{"compound": "Zr2Nb2Zn", "space_group": "I4/mmm", "method": "PBEsol", "net magnetic moment μ [μB/atom]": 0.00}
{"compound": "Zn3GaAl4", "space_group": "P3m1, trigonal", "method": "r²SCAN", "density [g/cc]": 5.00, "formation energy with respect to competing phases [meV per atom]": 39, "cohesive energy per atom [eV atom⁻¹]": 2.66, "D(E_F) [per eV per atom]": 0.30}
{"compound": "HfTe2O6", "space_group": "C2/m", "method": "r²SCAN", "density [g/cc]": 6.31, "formation energy with respect to competing phases [meV per atom]": 109, "cohesive energy per atom [eV atom⁻¹]": 4.99}
{"compound": "MgZnAl2Sb2Te2", "space_group": "P2_1, monoclinic", "method": "r²SCAN", "shear modulus μ [GPa]": 24, "Young's modulus [GPa]": 61}
{"compound": "KBaSr2Sc2W2O12", "space_group": "P-4m2, tetragonal", "method": "r2SCAN+rVV10", "cell volume per atom [A^3/atom]": 13.0}
{"compound": "CdZnTe2", "space_group": "I-42d, tetragonal", "method": "PBEsol, with HSE06's band energies", "acoustic-phonon contribution to the hole resistivity, to the nearest 5% [%]": 10, "hole transport lifetime τ_tr [fs]": 42, "c-axis hole mobility (tetragonal, trigonal or hexagonal crystal) [cm²/(V s)]": 150, "μ_p along the axis of maximum hole mobility, from full matrix elements [cm²/(V s)]": 150, "abs(S) at n_h = 10¹⁸ cm⁻³ (same model) [μV K⁻¹]": 430, "hole DOS effective mass from the HSE06 band structure [m₀]": 0.61}
{"compound": "Li2BeGeS4", "space_group": "I-4", "system": "temperature: 300, grain: 20", "method": "Boltzmann equation in the hybrid HSE06", "orientationally averaged κ_ph at T = 300 K from the BTE with HSE06 force constants [W/(m·K)]": 14.11, "lowest directional lattice thermal conductivity at 300 K from the Boltzmann transport equation with HSE06 [W/(m·K)]": 12.89, "κ_L anisotropy (max/min) at 300 K from the HSE06 phonon BTE": 1.28, "mean relative phonon linewidth at 300 K (BTE, HSE06) [%]": 0.90, "relative weight of the Wigner coherence term in κ_lat at 300 K (BTE with the HSE06 hybrid functional) [%]": 1.00, "orientation-averaged phonon thermal conductivity at 300 K for a crystallite size of 20 nm, calculated with the HSE06 hybrid functional [W/(m·K)]": 3.5}
{"compound": "HgTe7", "space_group": "P3_121, trigonal", "method": "HSE06", "calculated smallest valence-to-conduction band separation at the same k-point [eV]": 1.19}
{"compound": "Y2SnS4", "space_group": "R-3m", "method": "r²SCAN", "bulk modulus B [GPa]": 25}
{"compound": "Ag3TeSe2 (132) surface", "space_group": "Imm2, orthorhombic", "method": "PBEsol", "surface energy γ [J/m2]": 0.19}
{"compound": "MgZnGe2As4", "space_group": "P222_1, orthorhombic", "method": "r2SCAN+rVV10", "bulk modulus B [GPa]": 66}
{"compound": "NbBe2C2", "space_group": "P6_3/mmc, hexagonal", "method": "isotropic Eliashberg theory in PBEsol", "superconducting transition temperature from isotropic Eliashberg theory [K]": 13.1}
{"compound": "LaAl3Sn2O8", "space_group": "Pn-3m, cubic", "method": "r²SCAN", "net magnetic moment μ [μB/atom]": 0.00}
{"compound": "MnSiN2", "space_group": "Pca21", "method": "r²SCAN", "Λ_50 at 300 K (phonon BTE, r2SCAN) [nm]": 388.7, "τ_4ph⁻¹/τ_tot⁻¹ for heat-carrying modes (r2SCAN-BTE, T = 300 K) [%]": 3.9}
{"compound": "Mg2InSbTe2", "space_group": "P3m1, trigonal", "system": "carriers: holes", "method": "HSE06 with spin-orbit coupling where it matters, at 300 K", "density of states effective mass of holes calculated with the HSE06 hybrid functional [m₀]": 0.52}
{"compound": "Sc2MgB6", "space_group": "Pmma, orthorhombic", "method": "r²SCAN", "bulk modulus B [GPa]": 182}
{"compound": "hexagonal InGaO3", "space_group": "P6_3/mmc, hexagonal", "method": "r²SCAN", "calculated energy band gap [eV]": 2.19, "lab value": "InGaO3 (β-Ga2O3 type, C2/m): band gap = 3.3 eV (approximate)"}
{"compound": "CaOs3PtSb12 (10-11) surface", "space_group": "R-3, rhombohedral", "method": "r²SCAN", "surface energy γ [J/m2]": 1.10}
{"compound": "LaTa3O9", "space_group": "Pnma, orthorhombic", "method": "HSE06", "calculated smallest valence-to-conduction band separation at the same k-point [eV]": 4.34, "calculated band gap including spin-orbit coupling [eV]": 4.31, "lab value": "LaTa3O9 (perovskite): band gap = 3.87 eV"}
{"compound": "BaPbAl4O8", "space_group": "Pm, monoclinic", "method": "r²SCAN", "bulk modulus B [GPa]": 83}
{"compound": "LiIr2SnGe2", "space_group": "P6_3/mmc, hexagonal", "system": "gap: HSE06", "method": "PBEsol, with independent particles", "thickness needed to block 193 nm light to OD 3 [nm]": 41, "film n at 193 nm": 1.93, "extinction coefficient k of the film at 193 nm": 2.57}
{"compound": "Ba2SrMoO6", "space_group": "P2_1/c, monoclinic", "method": "r2SCAN+U", "shear modulus μ [GPa]": 37, "Young's modulus [GPa]": 100}
{"compound": "CaTaN2", "space_group": "R-3m, rhombohedral", "method": "r²SCAN", "net magnetic moment μ [μB/atom]": 0.00}
{"compound": "TlPF6", "space_group": "C2/c", "method": "HSE06", "calculated smallest valence-to-conduction band separation at the same k-point [eV]": 7.49, "calculated band gap including spin-orbit coupling [eV]": 6.75}
{"compound": "CdGa2SnP4 (100) surface", "space_group": "I-4, tetragonal", "method": "r2SCAN+rVV10", "surface energy γ [J/m2]": 0.97}
{"compound": "Ba2CaBi2", "space_group": "I-42d, tetragonal", "method": "r2SCAN+rVV10", "net magnetic moment μ [μB/atom]": 0.00}
{"compound": "Cu2ZnGaSi2P3S3", "space_group": "P2, monoclinic", "method": "r2SCAN+rVV10", "calculated smallest valence-to-conduction band separation at the same k-point [eV]": 1.10}
{"compound": "Li6BaBi2Te", "space_group": "R3m, rhombohedral", "system": "temperature: 600, bands: hse06, carriers: electrons, doping: 19", "method": "r2SCAN's bands fitted to HSE06's (with spin-orbit coupling)", "electronic band gap used (HSE06 hybrid functional, spin-orbit effects included) [eV]": 0.32}
{"compound": "YSb3Se6", "space_group": "P2_1/c, monoclinic", "method": "r²SCAN", "net magnetic moment μ [μB/atom]": 0.00}
{"compound": "MnZnAl3Sb3Te2", "space_group": "R3m, rhombohedral", "method": "r2SCAN+rVV10", "cell volume per atom [A^3/atom]": 29.3}
{"compound": "NaGdTi2O6", "space_group": "Cmcm", "method": "r²SCAN", "remark": "without LO-TO splitting", "top zone-centre optical mode [1/cm]": 832}
{"compound": "Pd4Au4Sb", "space_group": "I4/mmm, tetragonal", "method": "PBEsol", "heat of formation [eV atom⁻¹]": -0.18}